Simulation summary

Ag2HgSiSe2Te2 (space group C2) by PET-OMAD-S (machine-learned potential) -> atomic volume 27.9 Å³/atom
Ti4Mn4Co4SnGe3 (space group P-43m) by SOGGA -> atomic volume 12.2 Å³/atom
Ba2Fe3CuGa10 (space group Cm) by PET-OMat-S (machine-learned potential) -> atomic volume 19.3 Å³/atom
CSe3Ta3 (space group R-3) by vdW-DF3-opt2 -> atomic volume 18.3 Å³/atom
AlGa2Ni3 (space group P-3m1) by r2SCAN -> atomic volume 11.8 Å³/atom
BeGeLiNaSe4 (space group I-4) by HSE03 -> atomic volume 23.2 Å³/atom
Li3AgCu2P2S8 (space group C2) by HSE06 -> atomic volume 19.2 Å³/atom
AlCu3 (space group P3m1) by r2SCAN -> atomic volume 12.3 Å³/atom
AlRh7Ni6Ag2 (space group I-42m) by PBEsol -> atomic volume 12.7 Å³/atom
BeCdHg3S5 (space group P1) by HSE06 -> atomic volume 23.0 Å³/atom
AgF4Pd (space group P21/c) by PBEsol -> atomic volume 14.3 Å³/atom
BiSe2 (space group C2/m) by SevenNet-0+D3(BJ) (machine-learned potential) -> atomic volume 26.5 Å³/atom
V3WIr4 (space group Imm2) by HSE06 -> atomic volume 13.8 Å³/atom
Ni2Al (space group Pnma) by PET-OMat-S (machine-learned potential) -> atomic volume 11.5 Å³/atom
Fe2InY2 (space group P2/m) by LDA -> atomic volume 19.3 Å³/atom
Al8CoCu4Rh3 (space group Imm2) by r2SCAN -> atomic volume 12.9 Å³/atom